Crystal, System, Theory, Remark, Result
amorphous In-Ga-Zn oxide (In:Ga:Zn = 2:1:1), "Zn atom (bonded to 4 O; 3.27 Å from the defect) at interstitial H (charge -1; as a hydroxyl; nearest metals Ga at 2.4 Å, In at 2.7 Å, In at 2.9 Å, Zn at 2.9 Å and In at 3.1 Å)", r²SCAN, "such values missed their lab check; a learned potential made the glass; the structure isn't a minimum in HSE06; it may ionize in a larger cell; metals trap two of the electrons, and in HSE06 such forms are almost never as stable as charge +1; includes a lasting rearrangement of the glass", quadrupole coupling C_Q of ⁶⁷Zn 25.0 MHz; field-gradient asymmetry η 0.78
single gas-phase pair of neutral Si and Au atoms, "energies in the center-of-mass system, collision at zero impact parameter, lowest state found", scalar-relativistic Hartree-Fock, not checked against measurements, distance of closest approach (at 1000 eV) 0.579 Å; distance of closest approach (at 3000 eV) 0.4046 Å
"Ru monomer at an A step (square microfacet) on Ru(0001), with Sb at every third edge site", -, transition-state theory on PBEsol, "the same calculation in r2SCAN+rVV10 missed its lab check on barriers; the adatom is metastable, as it's lower once it enters or rearranges the surface; functionals disagree on its spin; the added element's arrangement is assumed", rate per path of hopping on the terrace (25 °C) 0.68 s⁻¹; rate per path of hopping on the terrace (100 °C) 240 s⁻¹; rate per path of hopping on the terrace (250 °C) 190000 s⁻¹; rate per path of hopping on the terrace (400 °C) 7.8e+06 s⁻¹
Si_ad on Si/Ta-terminated C40-TaSi2(11-20), "lowest-energy termination, no surface reconstruction", PBEsol + transition-state theory with r²SCAN vibrations, the same calculation in r2SCAN missed its lab check on pure metals' adatoms; this ideal face wouldn't be stable in equilibrium, log10 of the defect's own diffusion coefficient in cm²/s at 300 °C (along [001]) -13.9
"(Zn, Ta) co-doped SrTiO3 perovskite (1 Zn and 2 Ta on Ti sites per 8 f.u.)", "most favorable arrangement found, cell and ions relaxed, space group P1, pseudo-cubic axes with a ≤ b ≤ c, monodomain fixed-strain response at 0 K", r²SCAN+rVV10 with PBEsol's Born charges and ε∞, "this method missed its lab check; the cell is polar, so this may be a frozen ferroelectric's response; its symmetry isn't settled; omits the quantum motion that keeps real SrTiO3 non-polar", "permittivity between fields of ±1 MV/cm (along a) 123; polarization induced by 1 MV/cm (along a, in the stiffer sense) 10.65 μC/cm²; energy density stored at 1 MV/cm (along a, in the stiffer sense) 4.48 J/cm³; polarization induced by 1 MV/cm (along a, in the softer sense) 10.99 μC/cm²; energy density stored at 1 MV/cm (along a, in the softer sense) 4.60 J/cm³"
gaseous AlFCl2, name: dichlorofluoroaluminium, binary-encounter-Bethe (BEB) theory on Hartree-Fock orbitals with an ωB97M-V threshold, not checked against measurements, "electron-impact ionization rate coefficient (Maxwellian electrons, kT = 2 eV) 8.4e-17 m³/s; electron-impact ionization rate coefficient (Maxwellian electrons, kT = 3 eV) 1e-15 m³/s; electron-impact ionization rate coefficient (Maxwellian electrons, kT = 5 eV) 8.9e-15 m³/s; electron-impact ionization rate coefficient (Maxwellian electrons, kT = 10 eV) 5.5e-14 m³/s"
amorphous Al2O3 slab with an areal density of 7.2 OH per nm², "etch step *Al + *OH + HBr(g) → *Al-Br + H2O(g) (HBr turning OH into H2O), 1.11 nm² surface cell", HSE06-D3(BJ)//r²SCAN+rVV10, "not checked against measurements; a better way to the gas may need less; a higher saddle may lie on the way; a lower path may exist; one patch of a glass that a learned potential made; other bonds change too; the saddle covers only a later part of the step; the surface is metastable, as it has a lower form", "overall barrier (largest rise from any state to a later one, desorption included) 0.45 eV"
α-quartz SiO2, "antimony incorporated on the silicon sublattice (Sb_Si), charge 0, spin 1/2, about C1 symmetry, nucleus: O with 1 Si at 1.62 Å and 1 Sb at 1.90 Å, 1.9 Å from the atom with the most spin", HSE06, -, isotropic ¹⁷O hyperfine coupling a -37.5 MHz; axial ¹⁷O hyperfine coupling b (A∥ = a + 2b) -7.53 MHz; quadrupole coupling eQVzz/h of ¹⁷O -6.43 MHz; field-gradient asymmetry η 0.36; net spin on the atom (in its Voronoi cell) 0.041 electrons; net s spin on the atom (in its PAW sphere) 0.004 electrons
clean Si(001)-2×1 whose outermost atomic layer is Ge, "reaction SiHCl3(g) → SiHCl2* + Cl* (dissociative adsorption; the two halves go to the two atoms of one dimer) at whichever two nearby dimer atoms give the lowest path (bare Ge and bare Ge), 2.36 nm² surface cell", transition-state theory on r²SCAN+rVV10, this method missed its lab check on barriers, "log10 of the rate constant of crossing the barrier in s⁻¹ (from the adsorbed state, 800 °C) 10.0; log10 of the rate constant of crossing the barrier in s⁻¹ (from the adsorbed state, 1000 °C) 10.3"
MeOH adsorbed on amorphous InGaZnO4 with 6.9 OH per nm², associative (non-dissociative) adsorption at 0.86 nm⁻², r²SCAN+rVV10, "one small patch, and a learned potential made the glass; the surface is metastable, as it has a lower form; at best metastable, as a reacted form is lower in r2SCAN+rVV10", "shortest bond from adsorbate O to surface Ga 2.14 Å; shortest hydrogen bond (O-H···O, from the adsorbate's H to the acceptor) 1.63 Å; largest change in O-H bond length on adsorption 0.035 Å; largest change in C-O bond length on adsorption 0.011 Å; largest change in C-H bond length on adsorption -0.004 Å"
a-Si3N4 with 4.3 NH2/nm² and 4.3 NH/nm², "WF6 adsorbed, 1.16 nm² supercell", transition-state theory on ωB97M-V//r²SCAN+rVV10, not checked against measurements; one patch of a glass that a learned potential made; the adsorbed molecule has a nearly broken bond; the slab has a lower form, Arrhenius activation energy of molecular desorption (250 °C) 1.20 eV; log10 of the rate constant of molecular desorption in s⁻¹ (150 °C) 4.7; log10 of the rate constant of molecular desorption in s⁻¹ (250 °C) 7.4; log10 of the rate constant of molecular desorption in s⁻¹ (350 °C) 9.3; log10 of the rate constant of molecular desorption in s⁻¹ (450 °C) 10.6
amorphous InGaZnO_x (In/Ga/Zn molar ratio 1/3/2), "Zn atom (bonded to 4 O; to 5 O without the defect; 2.21 Å from the defect) at an O vacancy holding two H (charge +2; as one H on metal and a hydroxyl; the missing O was bonded to 1 Ga and 3 Zn; nearest metals Ga at 1.7 Å, Zn at 2.1 Å, Zn at 2.2 Å, Zn at 2.7 Å and Ga at 3.0 Å)", r²SCAN, "not checked against measurements; a learned potential made the glass; includes a lasting rearrangement of the glass; without the cell's charged background, about 0.2 eV higher per unit of positive charge; with the core hole its sign may differ", initial-state Zn 1s binding-energy shift (relative to its element's mean in the defect-free film) 0.44 eV; initial-state Zn 1s binding-energy shift (relative to the same atom without the defect) 0.96 eV